{"formula": "ordered In₁.₅Al₀.₅O₃", "sg": "R-3, No. 148", "xc": "r2SCAN meta-GGA", "⟨V_Bader⟩(In) [Å^3]": 12.1, "⟨V_Bader⟩(Al) [Å^3]": 3.3, "⟨V_Bader⟩(O) [Å^3]": 13.1}
{"formula": "Cu₃PS₄", "sg": "P-43m, No. 215", "xc": "r2SCAN meta-GGA", "mean Bader charge on copper atoms [e]": 0.56, "mean Bader charge on phosphorus atoms [e]": 1.18, "mean Bader charge on sulfur atoms [e]": -0.72}
{"formula": "Cs₂SeCl₂F₄", "sg": "I4/mmm, No. 139", "xc": "r2SCAN+rVV10", "convex hull distance ΔE_hull [meV per atom]": 36, "E_coh [eV per atom]": 3.26, "theoretical density [g/cm³]": 4.05}
{"formula": "In₂La₂BaO₇", "sg": "P4₂/mnm, No. 136", "xc": "r2SCAN meta-GGA", "energy separation ΔE to the next valence band [eV]": 0.00}
{"formula": "LaRbFr₂F₆", "sg": "Fm-3m, No. 225", "xc": "HSE06 hybrid DFT", "theoretical band gap Eg [eV]": 7.40}
{"formula": "C36H12F4N4", "sg": "P-1", "xc": "r2SCAN + spin-orbit coupling", "energy separation of the spin-split valence bands [meV]": 0.00, "spin-splitting parameter α of the valence band [eV Å]": 0.00, "conduction-band spin splitting [meV]": 0.00, "conduction-band spin-splitting coefficient α [eV Å]": 0.00}
{"formula": "TiGeSi", "sg": "C2/c, No. 15", "xc": "r2SCAN meta-GGA", "real part of the dielectric function at 633 nm": 7.0, "imaginary dielectric function ε2(633 nm)": 22}
{"formula": "barylite-1O (Be₂BaSi₂O₇)", "xc": "r2SCAN meta-GGA", "incompressibility [GPa]": 93}
{"formula": "CoBaSbO₅", "sg": "C2/c, No. 15", "xc": "r2SCAN+U", "convex hull distance ΔE_hull [meV per atom]": 75, "theoretical density [g/cm³]": 5.79, "formation enthalpy with spin-orbit coupling [eV per atom]": -1.940}
{"formula": "NiMgLa₄", "sg": "F-43m, No. 216", "xc": "r2SCAN meta-GGA", "mean Bader charge on lanthanum atoms [e]": 0.60, "mean Bader charge on magnesium atoms [e]": -0.60, "mean Bader charge on nickel atoms [e]": -1.67}
{"formula": "CuC₁₀N₄H₄S₄Cl₂", "sg": "P-1, No. 2", "xc": "r2SCAN+rVV10", "electron DOS mass mde [mₑ]": 14, "Nc at 300 K [per cm³]": 1.3e+21, "energy of the next same-spin conduction band above the lowest conduction band [eV]": 0.98, "mh* [mₑ]": 8.9, "valence-band density-of-states effective mass [mₑ]": 8.0, "NV (300 K) [per cm³]": 5.7e+20}
{"formula": "RaCaSn", "sg": "Pnma", "xc": "r2SCAN meta-GGA", "hole effective mass along b [mₑ]": 0.72, "hole effective mass along a [mₑ]": 0.93, "effective hole mass along the crystallographic c axis [mₑ]": 3.4}
{"formula": "ZnNa₂Cl₂F₂", "sg": "C2/m, No. 12", "xc": "r2SCAN shifted to the HSE06 gap", "long-wavelength index of refraction": 1.60, "ion-clamped dielectric constant": 2.56, "real part of the complex refractive index at 589 nm": 1.62, "birefringence in the long-wavelength limit": 0.069, "optical anisotropy Δn (589 nm)": 0.075, "Abbe number Vd": 51}
{"formula": "RhFe₂", "sg": "P4/mmm, No. 123", "xc": "r2SCAN meta-GGA", "Fe 3d PDOS per atom integrated over occupied states": 6.6, "mean energy of the filled iron 3d states measured from the Fermi level [eV]": -3.19, "Rh 4d PDOS per atom integrated over occupied states": 8.4, "mean energy of the filled rhodium 4d states measured from the Fermi level [eV]": -3.18}
{"formula": "GaIr₂MgSr₂", "sg": "Ibam, No. 72", "xc": "r2SCAN meta-GGA", "DOS at EF with SOC [per eV per atom]": 0.28}
{"formula": "Bi₂In₂Au₂Pt", "sg": "C2/m, No. 12", "xc": "r2SCAN+rVV10", "imaginary part of the dielectric constant due to interband transitions at 3 eV": 12, "imaginary part of the dielectric constant due to interband transitions at 5 eV": 5.0}